At the r2SCAN level, monoclinic V8MoTc2 (1 0 -1) (space group C2/m) shows a surface formation energy of 3.1 J/m^2. According to r2SCAN, orthorhombic Mg2MnGa3 (space group Cmcm) has a magnetic moment of 0.0 Bohr magnetons per atom. At the HSE06 level, tetragonal Li5PS (space group P4/mmm) shows a calculated minimum direct band gap of 2.86 eV. According to r2SCAN+rVV10, K2S (space group Fm-3m) has a formation energy from the elements of -1.3 eV per atom. As measured, K2S (Fm-3m) has a formation enthalpy of -88 kcal/mol, or -1.27 eV/atom (298 K). At the r2SCAN level, Heusler Au2ZrIn (spin-unpolarized) shows a calculated band-gap energy of 0.0 eV. According to derived from the RPA on the spins' coupling (on r2SCAN+U's orbitals), monoclinic CoSeO3·H2O (space group P2_1/c) has an EFM − E_AFM for the lowest antiparallel configuration (RPA) of 7 meV per magnetic atom. At the PBEsol+DMFT at 600 K with a fixed double counting level, cubic Nb3Cr3C (space group Fd-3m) shows a magnetic-ion PDOS normalized to the total DOS at the poorer DMFT gap edge (0 when the gap is absent or determined by a wide band) of 0.00 %. At the r2SCAN level, monoclinic Ca4N2BrF (space group Pm) shows a cell volume per atom of 19 Å^3/atom. At the r2SCAN level, orthorhombic Hg2CdTe2Se (space group Imm2) shows a cell volume per atom of 33 Å^3/atom. According to r2SCAN, orthorhombic BaSi2O2N2 (space group Pbcn) has a formation energy from the elements of -2.3 eV per atom. At the r2SCAN level, orthorhombic GaSbO4 (gallium antimonate) (space group Cmmm) shows a cell volume per atom of 11 Å^3/atom. According to derived from r2SCAN and from the RPA on the volume (on r2SCAN's orbitals), orthorhombic Mg2AlSbN4 (space group Pmn2_1) has a decrease in size with the random phase approximation of -0.4 %.